Crystal  Symmetry  Case  Method  Remark  Result
Al2InP2Sb  Cm, monoclinic  +2.4% [100] uniaxial strain, lateral dimensions fixed  PET-OMat-S (machine-learned potential)  -  strain-induced change in total energy 5.258 meV/atom; uniaxial normal stress (compression negative) 2.743 GPa
FrNa2O4Ta  I-42m, tetragonal  -  HISS  -  wavenumber of the lowest-lying optical phonon at the Brillouin zone centre (negative if imaginary) 74.88 cm⁻¹
Au2Cu2In  C2/m, monoclinic  -  SevenNet-l3i5 (machine-learned potential)  without LO-TO splitting  highest optical phonon frequency at Γ 152 cm⁻¹
Re5Ga  Cmmm  -  HSE06  without LO-TO splitting  highest optical phonon frequency at Γ 233 cm⁻¹
HgMgP4Sn2  I-4, tetragonal  -  r2SCAN  -  V/N 25.2 Å³/atom
Cd6O8Sn  Fm-3m, cubic  -  MS1  -  V/N 14.1 Å³/atom
C5MoSi3W  R3m, rhombohedral  -  HSE06  -  V/N 11.3 Å³/atom
CaSnF6  P312  at 8 GPa  PBEsol  -  static dielectric constant κ 7.8